Computed values

ωB97X-D3(BJ) run on the gas-phase reaction MoO2Br2 + Si(OOH)(OSiH3)3 → MoO(OOSi(OSiH3)3)(OH)Br2, second reactant: a molecular model of a hydroperoxide; surface modeled: silica finished: Hirshfeld partial charge on the Mo atom of the first reactant = 0.83 e, d(H–O) of the reacting bond in the second reactant = 0.97 Å, Mayer bond index for the H-O bond that reacts in the second reactant = 0.96